DFT results

Task: estimate the r2SCAN ΔSCF on r2SCAN+rVV10 geometries result for a surface N atom (bonded to N and 2 Si; 0.1 Å below the adsorbate-free surface's top heavy atom) beside reacted O3 (split into O (on Si) and O2 (on N and Si)) on pristine β-Si<sub>3</sub>N<sub>4</sub>(0001) (surface coverage 0.67 nm⁻²) (remark: its lab check passed, but had no case like this; the surface is metastable, as it has a lower form; other products may be lower).
Answer: N 1s XPS shift due to initial-state effects, measured from the substrate's own peak 2.84 eV

Task: estimate the r2SCAN ΔSCF on r2SCAN+rVV10 geometries result for an N atom (bonded to 2 C, and to Si of the surface) of intact adsorbed pyridine on bare Si(100) p(2×2) surface with tilted dimers (surface coverage 0.85 nm⁻²) (remark: not checked against measurements).
Answer: initial-state part of the N 1s shift (relative to N bonded to 2 C in gaseous pyridine) 3.57 eV